| Formula | Symmetry | System | Method | Remark | Result |
|---|---|---|---|---|---|
| polar orthorhombic hafnia | Pca2₁, #29 | Hᵢ–Ta_Hf, charge -1, spin 1/2, about C1 symmetry, nucleus: Hf with 7 O at 2.04 to 2.25 Å, 3.4 Å from the atom with the most spin | r²SCAN on HSE06 geometries | the electron may be partly the host's own | local spin population from Voronoi analysis 0.009 electrons |
| HfZrO4 | Pc | C on O's site next to La on Zr's site, polar orthorhombic phase, Hf and Zr in alternate (001) planes, charge -1, at a 4-fold site of O, C1 symmetry, atom: the defect's C, with 1 O, 2 Hf, 1 Zr and 1 La as neighbours | DFT-r2SCAN | - | on-site force constant along the stiffest axis (all other atoms fixed) 30.3 eV/Å²; intermediate principal value of the onsite force-constant tensor Φii (all other atoms clamped) 15.6 eV/Å²; minimum principal value of the onsite force-constant tensor Φii (all other atoms clamped) 11.6 eV/Å² |
| Mo₃Al | Pm3̄n, #223 | Pt_Al, chemical-potential range limited by precipitation of the pure elements or by vacancies forming spontaneously, without other compounds as competing phases | PBEsol on r²SCAN geometries | not checked against measurements | dissolution energy of Pt from bulk Pt (Mo-rich) -0.36 eV; dissolution energy of Pt from bulk Pt (Al-rich) 0.59 eV |
| the reaction Ir(MeCp)(cod)* → Ir(cod)* + (MeCp)* on Ir(111) precovered with 1.2 (MeCp) per nm² | - | 1.61 nm² cell, cod: 1,5-cyclooctadiene | harmonic transition-state theory on r²SCAN+rVV10//rev-vdW-DF2 | the same calculation in rev-vdW-DF2 missed its lab check on clean surfaces' barriers; the path may rise further; only an estimate, as no saddle converged; may be too fast, as any rise to the separated fragments isn't counted | log10(kf/s⁻¹) at 200 °C -0.1; log10(kf/s⁻¹) at 300 °C 2.1; log10(kf/s⁻¹) at 400 °C 3.6 |
| Pt₂Al₃ | P3̄m1, #164 | - | RPBE on rescaled r²SCAN geometries | not checked against measurements | ballistic conductance per cross-sectional area of the bulk crystal for [112̄0] transport at 300 K 0.474 ×10¹⁵ S/m² |
| Ga₂O₃ with an amorphous structure | - | O atom (bonded to 3 Ga; 2.88 Å from the defect) (the higher in coupling of 2 such) at an O vacancy holding one H (charge -1; as H on metal; the missing O was bonded to 3 Ga; nearest metals Ga at 1.6 Å, Ga at 1.9 Å, Ga at 2.1 Å, Ga at 3.2 Å and Ga at 3.4 Å) | DFT-r2SCAN | such values missed their lab check; a learned potential made the glass; metals trap two of the electrons | ¹⁷O quadrupolar coupling constant C_Q 5.70 MHz; EFG asymmetry parameter η 0.32 |
| Ce-alloyed CaTiO₃ perovskite with 1 Ce on the Ti sublattice per 8 formula units | - | unstressed, P1 symmetry, axes ordered a ≤ b ≤ c (pseudocubic) | DFT (LDA) | not checked against measurements | a-axis lattice constant 3.812 Å; unit cell parameter b 3.814 Å; lattice parameter c 3.839 Å; cell volume per formula unit 55.79 Å^3; mean bridging-anion bond angle between neighbouring octahedra 149.7 °; maximum deviation of the cell angles from 90° 1.4 ° |
| aqueous acid hydrolysis (H₃O⁺) of the Si-O bond joining Si(CH₂CH₂CF₃)(CH₃)₂ and OSiH₃ in a silylated-oxide or low-k-film cluster model | - | 3 extra explicit H2O, [etchant] = 1 M, associative pathway | LC-ωPBE-D3(BJ)/SMD//B3LYP-D4 | this method missed its lab check; probably too high, as the hydronium must stay beside the bond | ΔG‡ at 25 °C (maximum rise in G from the reactants or any prior minimum) 101.1 kJ/mol; log10 of the pseudo-first-order Eyring rate constant per bond in s⁻¹ at 25 °C and 1 mol/L etchant -4.9 |